Calculated properties

- a regular O atom near the interface of amorphous HfO2 on amorphous InGaZnO4, 1.4 Å into the amorphous InGaZnO4 from interface 1, total charge +1, reaction: O-H → H on another O, sought towards the channel's middle: r2SCAN meta-GGA (remark: one path at one site in one model; not checked against measurements) activation energy of the forward reaction 0.44 eV
- As dangling bond (backed by two Ga and one As) near the interface of Al2O3 on As-terminated GaAs(001), 1.2 Å into the GaAs from interface 1, the upper As-terminated (001) face of GaAs against Al2O3, total charge 0, reaction: As• + H2 → As-H + H: HISS (remark: one path at one site in one model; the dangling bond's spin starts on another atom; a route with other bond changes is lower; the released atom ends up bonded, not free; not checked against measurements) activation energy of the forward reaction 0.75 eV, barrier height for the reverse reaction 0.71 eV
- threefold-coordinated Si atom bonded to two Si and one O, close to the interface of HfO2/SiO2 on Si(001), 0.6 Å into the Si from interface 1, the upper (001) face of Si against SiO2, total charge 0, reaction: Si• + H2S → Si-SH + H: HISS (remark: one path at one site in one model; the released atom ends up bonded, not free; more than one step, with one saddle converged; not checked against measurements) activation energy of the forward reaction 0.36 eV, barrier height for the reverse reaction 1.40 eV
- regular Hf-O bond near the interface of HfO2 on Si(001), 1.7 Å into the amorphous HfO2 from interface 1, the upper (001) face of Si against HfO2, total charge 0, reaction: among the atoms of Hf-O + H2, a step that breaks Si-O and H-H and forms Si-H, O-Hf and O-H: r2SCAN meta-GGA (remark: one path at one site in one model; a more direct path may be much lower; an end point may not be fully relaxed; more than one step, with one saddle converged; the path dips below its start; not checked against measurements) activation energy of the forward reaction 2.33 eV
- dangling bond of C3≡Si• type near the Al2O3/4H-SiC(0001) interface, 0.8 Å into the 4H-SiC from interface 1, the Si face, (0001), of 4H-SiC against Al2O3, total charge +1, reaction: Si-H + H in a bond of the channel → bare Si + H2: HISS (remark: one path at one site in one model; an end point may not be fully relaxed; more than one step, with one saddle converged; the same calculation in HSE06 missed its lab check) activation energy of the forward reaction 0.13 eV
- As dangling bond (backed by one Al, one Ga and one In) near the interface of Al2O3 on As-terminated In0.5Ga0.5As(001), 1.0 Å into the In0.5Ga0.5As from interface 2, the lower As-terminated (001) face of In0.5Ga0.5As against Al2O3, total charge 0, reaction: As• + NH3 → As-NH2 + H: HISS (remark: one path at one site in one model; the dangling bond's spin starts on another atom; the bonds that change differ from those named; the released atom ends up bonded, not free; not checked against measurements) activation energy of the forward reaction 1.15 eV, barrier height for the reverse reaction 1.54 eV, energy change of the reaction (products minus reactants) -0.39 eV
- O vacancy in the vicinity of the a-InGaZn4O7/a-HfO2 interface, 1.8 Å into the amorphous InGaZn4O7 from interface 1, total charge +1, reaction: H in the O vacancy → the vacancy + H on a nearby anion: HSE06 hybrid DFT (remark: one path at one site in one model; more than one step, with one saddle converged; not checked against measurements) activation energy of the forward reaction 1.27 eV
- an O vacancy near the interface of amorphous SiO2 on amorphous InGaZnO4 (model 2), 1.8 Å into the amorphous SiO2 from interface 2, total charge +1, reaction: H in the O vacancy → the vacancy + H on a nearby anion: HISS (remark: one path at one site in one model; not checked against measurements) activation energy of the forward reaction 2.55 eV, barrier height for the reverse reaction 0.33 eV, energy change of the reaction (products minus reactants) 2.21 eV
- an O vacancy near the interface of amorphous Al2O3 on amorphous InGaZnO4, 6.4 Å into the amorphous InGaZnO4 from interface 1, total charge +2, reaction: H in the O vacancy + H on a nearby anion → the vacancy + H2: HSE06 hybrid DFT (remark: one path at one site in one model; may include a change elsewhere in the stack; not checked against measurements) activation energy of the forward reaction 0.55 eV, barrier height for the reverse reaction 0.44 eV, energy change of the reaction (products minus reactants) 0.12 eV
- •Si≡O3 defect near the interface of SiO2 on Si-strained Si0.75Ge0.25(110), 4.3 Å into the amorphous SiO2 from interface 2, total charge 0, reaction: Si• + H2O → Si-OH + H: r2SCAN meta-GGA (remark: one path at one site in one model; an end point may not be fully relaxed; not checked against measurements) activation energy of the forward reaction 0.14 eV, barrier height for the reverse reaction 0.76 eV, energy change of the reaction (products minus reactants) -0.62 eV
- regular Hf-O bonding site near the all-amorphous interface of HfO2 on In2O3, 2.0 Å into the amorphous HfO2 from interface 1, total charge 0, reaction: Hf-O + H2 → Hf-H + H-O: r2SCAN+rVV10 (remark: one path at one site in one model; an end point may not be fully relaxed; not checked against measurements) activation energy of the forward reaction 1.38 eV
- a Si dangling bond (backed by two Si and one O) near the interface of SiO2 on Si(001), 1.2 Å into the Si from interface 1, total charge 0, reaction: Si-H → H in one of that atom's back bonds: r2SCAN meta-GGA (remark: one path at one site in one model; the same calculation in HSE06 missed its lab check) activation energy of the forward reaction 2.00 eV, barrier height for the reverse reaction 0.09 eV, energy change of the reaction (products minus reactants) 1.92 eV
- O vacancy in the vicinity of the a-SiO2/a-ZrO2 interface, 2.0 Å into the amorphous ZrO2 from interface 1, total charge +1, reaction: H in the O vacancy → the vacancy + H on a nearby anion: r2SCAN meta-GGA (remark: one path at one site in one model; not checked against measurements) activation energy of the forward reaction 2.76 eV
- O vacancy in the vicinity of the a-InGa3Zn2O8/a-Al2O3 interface, 0.3 Å into the amorphous InGa3Zn2O8 from interface 1, total charge 0, reaction: the O vacancy + H2 → 2 H on its cations: HSE06 hybrid DFT (remark: one path at one site in one model; not checked against measurements) activation energy of the forward reaction 1.40 eV
- three-coordinated Si bonded to one Ge, one O and one Si near the interface of HfO2/SiO2 on Si0.75Ge0.25(001) biaxially strained to Si, 0.6 Å into the Si0.75Ge0.25 from interface 1, the upper (001) face of Si0.75Ge0.25 against SiO2, total charge 0, reaction: Si-H + NH3 → Si-NH2 + H2: r2SCAN+rVV10 (remark: one path at one site in one model; an end point may not be fully relaxed; not checked against measurements) activation energy of the forward reaction 3.66 eV
- V_N near the SiO2/GaN(1-100) interface, 1.7 Å into the GaN from interface 1, total charge +2, reaction: H in the N vacancy → the vacancy + H on a nearby anion: r2SCAN meta-GGA (remark: one path at one site in one model; may include a change elsewhere in the stack; not checked against measurements) activation energy of the forward reaction 1.70 eV, barrier height for the reverse reaction 1.61 eV, energy change of the reaction (products minus reactants) 0.09 eV
- Si(001)/Si2N2O interface, Si dangling bond (backed by three Si, a centre of the Pb family) near the interface, 0.8 Å into the Si from interface 1, total charge 0, reaction: Si-H + HF → Si-F + H2: HISS (remark: one path at one site in one model; an end point may not be fully relaxed; more than one step, with one saddle converged; the path dips below its start; not checked against measurements) activation energy of the forward reaction 0.50 eV
- a Si dangling bond (backed by three O) near the interface of SiO2 on the polar faces of 4H-SiC, 4.6 Å into the amorphous SiO2 from interface 1, the Si face, (0001), of 4H-SiC against SiO2, total charge 0, reaction: Si• + HCl → Si-Cl + H: r2SCAN meta-GGA (remark: one path at one site in one model; not checked against measurements) activation energy of the forward reaction 0.40 eV, barrier height for the reverse reaction 0.58 eV, energy change of the reaction (products minus reactants) -0.18 eV
- a regular Al-O bond near the interface of amorphous ZrO2 on amorphous Al2O3, 1.0 Å into the amorphous Al2O3 from interface 1, total charge 0, reaction: among the atoms of Al-O + HF, a step that breaks Zr-F, Zr-F, O-Al, O-H and Al-O and forms O-H, Al-F and Al-F: HSE06 hybrid DFT (remark: one path at one site in one model; a more direct path may be much lower; an end point may not be fully relaxed; not checked against measurements) activation energy of the forward reaction 1.32 eV, barrier height for the reverse reaction 1.55 eV
- an O vacancy near the interface of amorphous HfO2 on amorphous InGa3Zn2O8, 2.0 Å into the amorphous HfO2 from interface 2, total charge +2, reaction: H in the O vacancy + H on a nearby anion → the vacancy + H2: HISS (remark: one path at one site in one model; the reactants have a lower arrangement; not checked against measurements) activation energy of the forward reaction 1.04 eV, energy change of the reaction (products minus reactants) 0.91 eV
- an O dangling bond (backed by two Hf) near the interface of amorphous HfO2 on monolayer WSe2, 1.5 Å into the amorphous HfO2 from interface 1, total charge 0, reaction: O-H + H′2 → O-H′ + HH′: HISS (remark: one path at one site in one model; not checked against measurements) activation energy of the forward reaction 2.07 eV, barrier height for the reverse reaction 1.99 eV, energy change of the reaction (products minus reactants) 0.08 eV
- O vacancy near the interface of m-HfO2(001) on a-SiO2, 0.6 Å into the amorphous SiO2 from interface 1, total charge 0, reaction: the O vacancy + H2 → 2 H on its cations: HISS (remark: one path at one site in one model; a lower spin state wasn't relaxed; not checked against measurements) activation energy of the forward reaction 0.40 eV, barrier height for the reverse reaction 2.10 eV
- V_O near the Si4O5N2/Si(001) interface, 0.8 Å into the amorphous Si4O5N2 from interface 1, total charge +1, reaction: among the atoms of Si-H-Si, a step that breaks Si-H and forms N-H: HISS (remark: one path at one site in one model; a more direct path may be much lower; not checked against measurements) activation energy of the forward reaction 3.45 eV, barrier height for the reverse reaction 1.88 eV
- V_O near the interfaces of a Hf0.5Zr0.5O2/SiO2 bilayer on Si(001), 0.1 Å into the amorphous SiO2 from interface 2, the first interface of SiO2 with Hf0.5Zr0.5O2, total charge 0, reaction: the O vacancy + H2 → 2 H on its cations: HSE06 hybrid DFT (remark: one path at one site in one model; not checked against measurements) activation energy of the forward reaction 0.41 eV, barrier height for the reverse reaction 2.56 eV, energy change of the reaction (products minus reactants) -2.16 eV